DFT results

gas-phase reaction Ge(NMe2)4 + NH3 → Ge(NH2)(NMe2)3 + HNMe2
functional: transition-state theory on r2SCAN-D4//PBE0-D3(BJ)
remark: not checked against measurements; the barrier from the reactants' complex may be much higher
log10 of the rate per molecule in s⁻¹ at a co-reactant partial pressure of 100 Pa and 200 °C: -9.5
log10 of the rate per molecule in s⁻¹ at a co-reactant partial pressure of 100 Pa and 300 °C: -7.4
log10 of the rate per molecule in s⁻¹ at a co-reactant partial pressure of 100 Pa and 400 °C: -5.8

gas-phase reaction ScCp3 + H2O → ScCp2(OH) + CpH
functional: transition-state theory on PBE0-D3(BJ)
remark: not checked against measurements; the reactants first form a complex; the barrier from the reactants' complex may be much higher
log10 of the rate per molecule in s⁻¹ at a co-reactant partial pressure of 100 Pa and 200 °C: 5.3
log10 of the rate per molecule in s⁻¹ at a co-reactant partial pressure of 100 Pa and 300 °C: 4.9
log10 of the rate per molecule in s⁻¹ at a co-reactant partial pressure of 100 Pa and 400 °C: 4.6

the gas-phase reaction PMe3 + H2O → PMe2(OH) + CH4
functional: transition-state theory on PBE0-D3(BJ)
remark: not checked against measurements; the barrier from the reactants' complex may be much higher
log10 of the rate per molecule in s⁻¹ at a co-reactant partial pressure of 100 Pa and 200 °C: -28.8
log10 of the rate per molecule in s⁻¹ at a co-reactant partial pressure of 100 Pa and 300 °C: -23.2
log10 of the rate per molecule in s⁻¹ at a co-reactant partial pressure of 100 Pa and 400 °C: -19.2

the gas-phase reaction BaCp2 + H2O → BaCp(OH) + CpH
functional: transition-state theory on ωB97M-V//PBE0-D3(BJ)
remark: not checked against measurements; the saddle lies below the separated products; the barrier from the reactants' complex may be much higher
log10 of the rate per molecule in s⁻¹ at a co-reactant partial pressure of 100 Pa and 200 °C: -0.5
log10 of the rate per molecule in s⁻¹ at a co-reactant partial pressure of 100 Pa and 300 °C: 0.0
log10 of the rate per molecule in s⁻¹ at a co-reactant partial pressure of 100 Pa and 400 °C: 0.4

gas-phase reaction TiCp2Cl2 + H2 → TiCpHCl2 + CpH
functional: transition-state theory on r2SCAN-D4//PBE0-D3(BJ)
remark: not checked against measurements
log10 of the rate per molecule in s⁻¹ at a co-reactant partial pressure of 100 Pa and 200 °C: -14.0
log10 of the rate per molecule in s⁻¹ at a co-reactant partial pressure of 100 Pa and 300 °C: -10.8
log10 of the rate per molecule in s⁻¹ at a co-reactant partial pressure of 100 Pa and 400 °C: -8.6

gas-phase reaction SiMe3Cl + H2O → SiMe2Cl(OH) + CH4
functional: transition-state theory on ωB97M-V//PBE0-D3(BJ)
remark: not checked against measurements; the barrier from the reactants' complex may be much higher
log10 of the rate per molecule in s⁻¹ at a co-reactant partial pressure of 100 Pa and 200 °C: -17.8
log10 of the rate per molecule in s⁻¹ at a co-reactant partial pressure of 100 Pa and 300 °C: -14.2
log10 of the rate per molecule in s⁻¹ at a co-reactant partial pressure of 100 Pa and 400 °C: -11.7

gas-phase reaction IrF6 + NH3 → IrF5(NH2) + HF
functional: transition-state theory on ωB97M-V//PBE0-D3(BJ)
remark: not checked against measurements; the barrier from the reactants' complex may be much higher
log10 of the rate per molecule in s⁻¹ at a co-reactant partial pressure of 100 Pa and 200 °C: -3.3
log10 of the rate per molecule in s⁻¹ at a co-reactant partial pressure of 100 Pa and 300 °C: -1.8
log10 of the rate per molecule in s⁻¹ at a co-reactant partial pressure of 100 Pa and 400 °C: -0.7

gas-phase reaction AsH2(tBu) + HF → AsH2F + isobutane
functional: transition-state theory on ωB97M(2)//PBE0-D3(BJ)
remark: not checked against measurements; the barrier from the reactants' complex may be much higher
log10 of the rate per molecule in s⁻¹ at a co-reactant partial pressure of 100 Pa and 200 °C: -22.9
log10 of the rate per molecule in s⁻¹ at a co-reactant partial pressure of 100 Pa and 300 °C: -18.4
log10 of the rate per molecule in s⁻¹ at a co-reactant partial pressure of 100 Pa and 400 °C: -15.2

gas-phase reaction Hf(OEt)4 + HF → HfF(OEt)3 + EtOH
functional: transition-state theory on r2SCAN-D4//PBE0-D3(BJ)
remark: not checked against measurements; the saddle lies below the separated products; the reactants first form a complex; the barrier from the reactants' complex may be much higher; at the collision or kT/h limit
log10 of the rate per molecule in s⁻¹ at a co-reactant partial pressure of 100 Pa and 200 °C: 6.9

gas-phase reaction Ir(EtCp)(CO)2 + H2 → IrH(CO)2 + EtCpH
functional: transition-state theory on r2SCAN-D4//PBE0-D3(BJ)
remark: not checked against measurements; the saddle lies below the separated products; oxidative addition wasn't searched
log10 of the rate per molecule in s⁻¹ at a co-reactant partial pressure of 100 Pa and 200 °C: -11.8
log10 of the rate per molecule in s⁻¹ at a co-reactant partial pressure of 100 Pa and 300 °C: -8.9
log10 of the rate per molecule in s⁻¹ at a co-reactant partial pressure of 100 Pa and 400 °C: -7.0

gas-phase reaction MoI3 + NH3 → MoI2(NH2) + HI
functional: transition-state theory on CCSD(T)//PBE0-D3(BJ)
remark: not checked against measurements; the barrier from the reactants' complex may be much higher
log10 of the rate per molecule in s⁻¹ at a co-reactant partial pressure of 100 Pa and 200 °C: -5.0
log10 of the rate per molecule in s⁻¹ at a co-reactant partial pressure of 100 Pa and 300 °C: -3.6
log10 of the rate per molecule in s⁻¹ at a co-reactant partial pressure of 100 Pa and 400 °C: -2.5

gas-phase reaction As(OEt)3 + H2O → As(OH)(OEt)2 + EtOH
functional: transition-state theory on r2SCAN-D4//ωB97M-V
remark: not checked against measurements; the barrier from the reactants' complex may be much higher
log10 of the rate per molecule in s⁻¹ at a co-reactant partial pressure of 100 Pa and 200 °C: -8.1
log10 of the rate per molecule in s⁻¹ at a co-reactant partial pressure of 100 Pa and 300 °C: -6.4
log10 of the rate per molecule in s⁻¹ at a co-reactant partial pressure of 100 Pa and 400 °C: -5.2